When a neutral indium-site vacancy (V_In) in In3AlN4 (Cm) (site 2a at 0 0 0, In-rich) is calculated with r²SCAN, the defect formation energy is 4.78 eV.
We ran r²SCAN on a neutral lanthanum-site vacancy (V_La) in La3BiO3 (C2/m) (site 4i at 0.13 0 0.9, La-rich) and found that its defect formation energy without geometry optimisation is 6.21 eV.
When the barium self-interstitial (Ba_i) in BaMgO2 (P4/nmm) is calculated with DD-RSH-CAM (remark: further charges may be stable), the (+2/+1) CTL above the VBM is 5.22 eV and the (+2/+1) CTL below the CBM is 0.45 eV.
We ran HSE06 on a (201)-oriented surface of brannerite-type ZnV2O6 (C2/m) (top layer O, then O, from the bulk band edges) and found that its electron affinity χ is 5.65 eV.
We ran r2SCAN with HSE06 band edges on hydrogen in an interstitial position (H_i) in 10H-SiC (P3m1) (in the growth that favours it most) and found that its energy of formation for net charge +1 with the electron chemical potential at the VBM is 1.28 eV, its energy of formation for net charge 0 with the electron chemical potential at the VBM is 3.73 eV and its energy of formation for net charge -1 with the electron chemical potential at the VBM is 4.97 eV.
When a (001)-oriented surface of InBF4 (Pnma) (top layer F, then F and In) is calculated with r²SCAN, the occupied surface-state level above the bulk VBM is 0.16 eV and the azimuthally averaged tensile surface stress is 0.2 N/m.
We ran r²SCAN on a (0001)-oriented surface of Cs2HfF6 (P-3m1) (top layer Cs, then 3 F, from the bulk band edges) and found that its electron affinity χ is 0.01 eV.
When silicon-vacancy-assisted migration of silicon-site indium in Si (neutral, unpaired electrons: 1) is calculated with RPA+ on HSE06's orbitals (remark: HSE06's own value at that k-point differs by 0.44 eV from that with the cell's usual sampling, so the defect's levels disperse or its state differs; The program warned of gap_may_close and lost_moment; this method missed its lab check), the Em (3D) is 2.50 eV.
When the (011) surface of K2LiAlP2 (Ibam) (ending in P over K) is calculated with r²SCAN, the perpendicular relaxation of the outermost phosphorus atoms away from the slab's central plane is -0.20 Å.
When wurtzite-derived Zn2PN3 is calculated with r²SCAN, the E_f is -0.55 eV/atom.
When Cl_i migration in bixbyite In2O3 (+1 charge state) is calculated with HSE06, the Em (3D) is 1.53 eV.
When a (001)-oriented surface of BaSrLaBiO6 (P-1) (top layer O, then BaSr, O and 2 O, from the bulk band edges) is calculated with HSE06, the electron affinity χ is 1.59 eV.
When the (100) surface of LaIn3 (Pm-3m) (ending in 2 In over LaIn) is calculated with r²SCAN, the work function Φ is 4.04 eV.
We ran r²SCAN on a (10-11)-oriented surface of NiGaV3Se8 (R3m) (top layer V, then 3 Se) and found that its work function Φ is 4.51 eV.
When O on P's site in HgGa4P4Se (R3m) (site 3a at 0 0 0.05) is calculated with HSE06, the (+1/−1) CTL above the VBM is 0.87 eV and the (+1/−1) CTL below the CBM is 0.77 eV.
We ran HSE06 on a (001)-oriented surface of K4P2S6·4H2O (P21/c) (top layer O (out of SO), then S (out of SO) and 2 H, from the bulk band edges) and found that its electron affinity χ is 1.52 eV.